{"formula": "MnNi2(110) surface", "sg": "I4/mmm, #139", "case": "d_slab = 3.7 Å", "xc": "GGA-PBE", "density of states N(E) averaged over approximately E_F ± 0.2 eV [states/eV per atom]": 1.192, "spin polarization ratio near the Fermi energy [%]": -48.46, "maximum local spin moment [μB]": 3.714}
{"formula": "TaRe2", "sg": "I4/mmm", "case": "(110) surface, 11.1 Å film", "xc": "GGA-PBEsol", "average nearest-neighbor distance ⟨d_NN⟩ [Å]": 2.638, "slab thickness between the outermost nuclei [Å]": 9.093, "closest atom–atom distance [Å]": 2.583}
{"formula": "Nb2S3Se", "sg": "P3m1", "case": "neutral S vacancy (site 1 of 3), 24-atom cell", "xc": "PBE+D3(BJ)", "remark": "doubtful", "density of states N(E) averaged over approximately E_F ± 0.4 eV [states/eV per atom]": 0.573}
{"formula": "Sn2SSe", "sg": "Pmc2_1, #26", "case": "two-dimensional structure, number of layers: 3", "xc": "HSE06@PBE", "calculated E_g (direct) [eV]": 1.510}
{"formula": "Al3PSb2", "sg": "Cm, #8", "xc": "GGA-PBEsol", "remark": "doubtful: it includes the strain energy of another functional's geometry", "formation energy per atom [eV atom⁻¹]": -0.2}
{"formula": "Li2AlBS4", "sg": "I-4, #82", "xc": "GGA-PBEsol", "calculated electronic band gap [eV]": 2.9}
{"formula": "SmCd(110) surface", "sg": "Pm-3m, #221", "case": "d_slab = 5.5 Å", "xc": "GGA-PBEsol", "density of states N(E) averaged over approximately E_F ± 0.2 eV [states/eV per atom]": 3.047, "spin polarization ratio near the Fermi energy [%]": 72.88, "maximum local spin moment [μB]": 6.157}
{"formula": "HfTaNbC3(010) surface", "sg": "Imm2, #44", "case": "d_slab = 4.5 Å", "xc": "GGA-PBEsol", "surface energy per unit area [J/m²]": 2.0}
{"formula": "InAl2N3", "sg": "Cm, #8", "case": "neutral Al vacancy (site 2 of 4), 36-atom cell, μ_i = μ_i(pure element)", "xc": "GGA-PBE", "E_form [eV]": 8.8}
{"formula": "Sc3In2N5", "sg": "C2/m, #12", "case": "Sn dopant on a Sc site (site 1 of 2), on 1 of 9 sublattice sites", "xc": "DFT-LDA", "remark": "doubtful: it includes the strain energy of another functional's geometry", "energy of substitution [eV]": 5.9}
{"formula": "NaLi2Sc3N3Cl3(010) surface", "sg": "Cm, #8", "case": "d_slab = 10.0 Å", "xc": "HSEsol", "calculated electronic band gap [eV]": 3.5}
{"formula": "alpha-cristobalite SiO2", "xc": "GGA-PBEsol", "formation energy per atom [eV atom⁻¹]": -2.9, "expt.": "formation enthalpy -909 kJ/mol, or -3.14 eV/atom (α-cristobalite, 298 K)"}
{"formula": "Ta2NbGe6", "sg": "C222", "case": "(001) surface, 13.5 Å film", "xc": "GGA-PBEsol", "average nearest-neighbor distance ⟨d_NN⟩ [Å]": 2.611, "slab thickness between the outermost nuclei [Å]": 11.64, "closest atom–atom distance [Å]": 2.558}
{"formula": "In3AlP2As2(010) surface", "sg": "Cm, #8", "case": "d_slab = 10.4 Å", "xc": "GGA-PBEsol", "surface energy per unit area [J/m²]": 0.7}
{"formula": "Fe2PtNi", "sg": "C2/m", "case": "(010) surface, 6.7 Å film", "xc": "GGA-PBE", "surface energy per unit area [J/m²]": 2.0}
{"formula": "EuZn2P2", "sg": "P-3m1, #164", "xc": "GGA-PBEsol", "remark": "doubtful", "density of states N(E) averaged over approximately E_F ± 0.4 eV [states/eV per atom]": 0.539, "spin polarization ratio near the Fermi energy [%]": 75.25}
{"formula": "defect chalcopyrite ZnIn2Se4", "case": "neutral interstitial O, referenced to the elemental phases, 35 atoms per supercell, biaxial ε_∥ = -1% in (001)", "xc": "r²SCAN", "remark": "doubtful: it includes the strain energy of another functional's geometry", "E_form [eV]": -0.1}
{"formula": "zincblende GaAs(110) surface", "case": "d_slab = 4.0 Å", "xc": "r²SCAN", "electron affinity [eV]": 3.6, "expt.": "electron affinity 4.07 eV (single crystal, (110) face, photoelectric threshold minus gap)"}
{"formula": "LiAlPI", "sg": "R3m", "case": "(11-20) surface, 6.3 Å film", "xc": "WC", "remark": "doubtful: the cells may differ in a second way, such as a distortion that only some of them made, so their differences needn't come from the stated change", "valence band maximum below the vacuum level [eV]": 4.9}
{"formula": "γ-Ta5Si3", "case": "neutral interstitial C, 32 atoms/cell", "xc": "r²SCAN", "density of states N(E) averaged over approximately E_F ± 0.4 eV [states/eV per atom]": 0.424}
{"formula": "TiSi2O6", "sg": "C222, #21", "case": "Yb dopant on a Ti site, on 1 of 4 sublattice sites", "xc": "GGA-PBEsol", "total spin moment m_s of the cell [μB]": 2, "maximum local spin moment [μB]": 0.958}
{"formula": "hcp Au", "sg": "P63/mmc", "case": "(0001) surface, 9.6 Å film", "xc": "PET-OMat-S (machine-learned potential)", "surface energy per unit area [J/m²]": 0.6, "expt.": "Au (Fm-3m): mean surface energy 1.4 J/m² (solid-vapor)"}
{"formula": "CuAu-ordered Ga2PAs", "sg": "P-4m2, #115", "case": "neutral Ga vacancy, 32 atoms/cell", "xc": "r²SCAN", "calculated maximum bandgap in the neighbourhood of the Fermi energy [eV]": 1.351, "calculated HOMO-LUMO energy gap ΔE_HL [eV]": 0.000, "expt.": "undoped GaP0.5As0.5 (alloy, F-43m): band gap 2.05 eV"}
{"formula": "Hf2Te2H3F", "sg": "Fmmm", "xc": "GGA-PBE", "remark": "doubtful: the cell and its end members may not have kept one structure", "ΔE_mix vs. P4/mmm HfTeF2 and P4/mmm HfTeH2 [meV/atom]": 11.17}